Simulation summary

r2SCAN meta-GGA run on orthorhombic Ba3Ga2GeSi in Imm2 finished: electron occupation of the 5p subshell per barium atom = 6.0, band center ε_5p − E_F of occupied Ba states = -13.94 eV, electron occupation of the 4s subshell per gallium atom = 1.2, band center ε_4s − E_F of occupied Ga states = -6.53 eV, electron occupation of the 4p subshell per gallium atom = 2.6, band center ε_4p − E_F of occupied Ga states = -2.67 eV
HSE06 hybrid DFT run on trigonal K2LiIrH6 in P-3m1 finished: calculated electronic band gap = 4.63 eV
r2SCAN meta-GGA run on BaPdZn2 in Cmcm finished: interband imaginary permittivity ε″ at 0.5 eV = 54, interband imaginary permittivity ε″ at 0.75 eV = 43, interband imaginary permittivity ε″ at 1 eV = 26, interband imaginary permittivity ε″ at 1.25 eV = 25, interband imaginary permittivity ε″ at 1.5 eV = 21, interband imaginary permittivity ε″ at 2 eV = 11
r2SCAN+rVV10 run on monoclinic LiSrYSe3 in C2/m finished: n-type DOS effective mass = 0.45 mₑ, N_C (300 K) = 7.6e+18 cm⁻³, energy offset of the second conduction band from the first = 0.76 eV, hole effective mass m_p* = 0.84 mₑ, DOS effective mass m*_DOS (holes) = 1.6 mₑ, N_v at room temperature = 4.9e+19 cm⁻³
r2SCAN meta-GGA run on trigonal TlScSnF6 in P3 finished: effective hole mass parallel to the ab plane = 3.4 mₑ, hole mass parallel to the c-axis = 6.1 mₑ
r2SCAN meta-GGA run on Au6Ge2Bi in C2/m finished: interband imaginary permittivity ε″ at 3 eV = 8.2, interband imaginary permittivity ε″ at 5 eV = 5.3
r2SCAN+rVV10 run on monoclinic SrCaN in P2_1/m finished: elastic stiffness constant C11 = 88.9 GPa, elastic stiffness constant C12 = 25.7 GPa, elastic stiffness constant C13 = 5.3 GPa, elastic stiffness constant C22 = 90.1 GPa, elastic stiffness constant C23 = 3.9 GPa, elastic stiffness constant C33 = 52.0 GPa
r2SCAN meta-GGA run on tetragonal CaCu2Sb2 in P4/nmm finished: reflectance at a wavelength of 450 nm = 51 %, reflectance at a wavelength of 550 nm = 44 %, reflectance at a wavelength of 633 nm = 36 %, reflectance at a wavelength of 650 nm = 34 %
r2SCAN meta-GGA run on hexagonal Y4TeS3 in P6_3/mmc finished: DOS at the Fermi level = 0.33 per eV per atom
r2SCAN+U run on HgNiPuO6 in C2/c finished: conduction-band effective mass = 11.00 mₑ
r2SCAN meta-GGA run on glaserite-type K3LuV2O8 finished: abs(C_Q) for V = 3.46 MHz, V NQR frequency ν_NQR (highest line) = 0.742 MHz
r2SCAN meta-GGA run on Sr2In3Al in Cm finished: shortest In–Al bond length = 2.81 angstrom, shortest Sr–In bond length = 3.38 angstrom
r2SCAN meta-GGA run on monoclinic Ho8Rh5C12 in C2/m finished: elastic stiffness constant C46 = 8.5 GPa
r2SCAN+rVV10 run on triclinic SrBi5O9 in P1 finished: DOS at the Fermi level = 0.047 per eV per atom
r2SCAN+rVV10 run on hexagonal Ba3Sr3Sb4As2 in P-62m finished: electron occupation of the 4s subshell per arsenic atom = 1.8, occupied As 4s band centre relative to the VBM = -9.92 eV, electron occupation of the 4p subshell per arsenic atom = 4.5, occupied As 4p band centre relative to the VBM = -1.87 eV
r2SCAN meta-GGA run on Nb4InC2N in P-6m2 finished: average imaginary part of the interband relative permittivity (800–2500 nm) = 31